Simulation summary

rhombohedral SnGe₃ (tin germanide) (R3m, no. 160), under biaxial strain of +1% in the (0001) plane; SevenNet-l3i5 (machine-learned potential); energy difference ΔE with respect to the unstrained lattice 1.285 meV per atom; half-trace of the in-plane stress tensor (compression negative) 0.772 GPa
rhombohedral Ge₂SeTe (R3m, no. 160), under uniaxial strain of -1.5% in the [11̄00] direction; r2SCAN+rVV10; energy difference ΔE with respect to the unstrained lattice 1.134 meV per atom; σ_uniaxial (tensile > 0) -0.893 GPa
cubic barium fluoride, (110) biaxial strain, ε_∥ = +1.6%, ε_⊥ = 0; PBEsol; energy difference ΔE with respect to the unstrained lattice 4.094 meV per atom; half-trace of the in-plane stress tensor (compression negative) 2.068 GPa
beta-V2O5 (P21/m), +1.2% biaxial strain in the (001) plane; SCAN+rVV10; energy difference ΔE with respect to the unstrained lattice 2.647 meV per atom; half-trace of the in-plane stress tensor (compression negative) 3.207 GPa
trigonal Mo₃S₃Se₂Te (P3m1, no. 156), under uniaxial strain of +1.6% in the [11̄00] direction; HSE06+D3(BJ); energy difference ΔE with respect to the unstrained lattice 2.960 meV per atom; σ_uniaxial (tensile > 0) 3.162 GPa
8H-zinc sulfide (P6₃mc, no. 186), under biaxial strain of +0.8% in the (112̄0) plane; vdW-DF-C09; energy difference ΔE with respect to the unstrained lattice 1.106 meV per atom; half-trace of the in-plane stress tensor (compression negative) 1.114 GPa
WC-type molybdenum phosphide, shear strain of +0.75% between the [112̄0] and [11̄00] directions; MACE-MPA-0 (machine-learned potential); energy difference ΔE with respect to the unstrained lattice 0.343 meV per atom; shear stress component 1.029 GPa
MgCd5Te6 (C222), +3% shear strain between [010] and [001]; r²SCAN; energy difference ΔE with respect to the unstrained lattice 1.930 meV per atom; shear stress component 0.590 GPa
RuGa2 (Fddd), -2% biaxial strain in the (100) plane; r²SCAN; energy difference ΔE with respect to the unstrained lattice 13.96 meV per atom; half-trace of the in-plane stress tensor (compression negative) -8.266 GPa
orthorhombic strontium zirconate (Pnma, no. 62), shear strain of +2.25% between the [010] and [100] directions; PET-MAD-S 1.6 (machine-learned potential); energy difference ΔE with respect to the unstrained lattice 2.005 meV per atom; shear stress component 2.052 GPa
In2O3 (C2/m), +1.5% uniaxial strain along [100]; PET-OMAD-S (machine-learned potential); energy difference ΔE with respect to the unstrained lattice 0.838 meV per atom; σ_uniaxial (tensile > 0) 1.459 GPa
monoclinic Cu₂ZnGeTe₃S (Cm, no. 8), under uniaxial strain of +3.6% in the [010] direction; r²SCAN; energy difference ΔE with respect to the unstrained lattice 7.488 meV per atom; σ_uniaxial (tensile > 0) 2.641 GPa
tetragonal Sn₃Ge₅ (tin germanide) (P4̄m2, no. 115), under biaxial strain of +0.75% in the (110) plane; HISS; energy difference ΔE with respect to the unstrained lattice 1.113 meV per atom; half-trace of the in-plane stress tensor (compression negative) 0.872 GPa
monoclinic YPb₂SbO₆ (C2/m, no. 12), shear strain of +4.5% between the [001] and [010] directions; LDA; energy difference ΔE with respect to the unstrained lattice 5.456 meV per atom; shear stress component 2.819 GPa
monoclinic HfTi₄S₁₀ (hafnium titanium sulfide) (C2/m, no. 12), under biaxial strain of -1.6% in the (001) plane; r2SCAN+rVV10; energy difference ΔE with respect to the unstrained lattice 3.701 meV per atom; half-trace of the in-plane stress tensor (compression negative) -1.877 GPa
rhombohedral boron monoselenide (R3̄m, no. 166), under biaxial strain of +1% in the (0001) plane; r2SCAN+D3(BJ); energy difference ΔE with respect to the unstrained lattice 2.802 meV per atom; half-trace of the in-plane stress tensor (compression negative) 2.775 GPa
rocksalt scandium monosulfide, +3.6% [110] uniaxial strain, lateral dimensions fixed; PET-OMat-S (machine-learned potential); energy difference ΔE with respect to the unstrained lattice 10.12 meV per atom; σ_uniaxial (tensile > 0) 4.946 GPa
HfSnO4 (C2/c), +1.5% biaxial strain in the (100) plane, other dimensions held; MACE-MPA-0 (machine-learned potential); energy difference ΔE with respect to the unstrained lattice 6.315 meV per atom; half-trace of the in-plane stress tensor (compression negative) 5.532 GPa
cubic barium aluminum niobate (Fm3̄m, no. 225), under uniaxial strain of +1.2% in the [111] direction; PET-OMat-S+D3(BJ) (machine-learned potential); energy difference ΔE with respect to the unstrained lattice 1.680 meV per atom; σ_uniaxial (tensile > 0) 3.477 GPa
cubic V-W compound VW (Fd3̄m, no. 227), under biaxial strain of -0.75% in the (111) plane; PET-OMat-S (machine-learned potential); energy difference ΔE with respect to the unstrained lattice 1.216 meV per atom; half-trace of the in-plane stress tensor (compression negative) -1.748 GPa
rhombohedral ScInS₂ (scandium indium sulfide) (R3m, no. 160), (0001) biaxial strain, ε_∥ = -3.6%, ε_⊥ = 0; SG4; energy difference ΔE with respect to the unstrained lattice 23.24 meV per atom; half-trace of the in-plane stress tensor (compression negative) -5.114 GPa
hexagonal Cu-Sn compound Cu₃Sn (P6₃/mmc, no. 194), shear strain of +0.75% between the [11̄00] and [112̄0] directions; PBEsol; energy difference ΔE with respect to the unstrained lattice 0.033 meV per atom; shear stress component 0.130 GPa
wolframite-type scandium tantalate (P2/c, no. 13), -3% [010] uniaxial strain, lateral dimensions fixed; PBEsol; energy difference ΔE with respect to the unstrained lattice 8.416 meV per atom; σ_uniaxial (tensile > 0) -7.806 GPa
HgZnSSe (P3m1), +1% biaxial strain in the (0001) plane; r²SCAN; energy difference ΔE with respect to the unstrained lattice 1.415 meV per atom; half-trace of the in-plane stress tensor (compression negative) 0.924 GPa